DFT (r2SCAN) predicts that Ni12AlSi3 [P4/mmm] (+1.5% axial strain in the [001] direction) has a mean ε_trans of -0.503 %. DFT (LDA) predicts that Ti4RuAu [P4/mmm] (+3.6% axial strain in the [001] direction) has a theoretical band gap E_g of 0.00 eV. hybrid DFT (HSE06) predicts that YNiAl4Sn2 [R-3m] has a theoretical band gap E_g of 0.00 eV. DFT (PBEsol) predicts that RbKHgSb [P-6m2] has a V/N of 37.2 Å3/atom. DFT (PBEsol) predicts that LaCo2GeSb [P4/nmm] has a magnetic moment of 0.11 Bohr magnetons per atom. DFT (PBEsol) gives Y2Zr2O7 pyrochlore (+3.6% axial strain in the [001] direction) an energy relative to the unstrained structure of 13.14 meV/atom and a uniaxial stress σ (positive in tension) of 9.235 GPa. PET-OMat-S (machine-learned potential) predicts that Fe10CoPd [C2/m] (+2% uniaxial strain along [010], other dimensions held) has an energy relative to the unstrained structure of 3.147 meV/atom and a uniaxial stress σ (positive in tension) of 4.120 GPa. hybrid DFT (HSE06) predicts that delafossite YCuO2 [R-3m] has a theoretical smallest direct gap of 4.027 eV, a G_VRH of 39.04 GPa, a polycrystalline Young's modulus (Hill) of 106.1 GPa, a stiffness matrix element C11 of 194.4 GPa, a stiffness matrix element C12 of 65.92 GPa and a stiffness matrix element C13 of 86.60 GPa. PET-MAD-S 1.6 (machine-learned potential) gives HgZn5Se2Te4 [P3m1] a stiffness matrix element C44 of 19.58 GPa, a Poisson's ratio (Voigt–Reuss–Hill average) of 0.297, a longitudinal sound velocity v_l (polycrystalline) of 3.636 km/s, an aggregate shear-wave velocity V_S of 1.952 km/s and a θ_D^el of 214.7 K. DFT (PBEsol) predicts that NaAg3HfTe4 [P-43m] (+2.4% uniaxial deformation along [001], cell otherwise fixed) has a theoretical band gap E_g of 1.48 eV. MACE-MPA-0 (machine-learned potential) gives YIrGe2 [Cmcm] an E_f of -0.73 eV/atom. MACE-MPA-0 (machine-learned potential) predicts that SrNiCuSi [P63mc] (+0.8% uniaxial strain along [11-20]) has a V/N of 19.5 Å3/atom. PET-OMat-S (machine-learned potential) gives Sn2Pb2HgS5 [Cm] an E_f of -0.38 eV/atom. DFT (r2SCAN) predicts that La5Ga2Sn [I4/mcm] has an E_f of -0.65 eV/atom. MACE-MPA-0 (machine-learned potential) gives BaHfS3 [R-3] an E_f of -1.79 eV/atom. DFT (PBEsol) gives Rb3TaS4 [I-43m] a V/N of 31.6 Å3/atom.